Au self-diffusion along the Σ7 (321)[-111] symmetric tilt grain boundary in fcc Au was studied in PBEsol (remark: the same calculation in r2SCAN missed its lab check), where its vacancy migration barrier along [$\bar{1}$11] (Au vacancy) equals 0.26 eV, its vacancy migration barrier along [1$\bar{4}$5] (Au vacancy) equals 0.44 eV and its Au SIA migration energy along [$\bar{1}$11] equals 0.42 eV.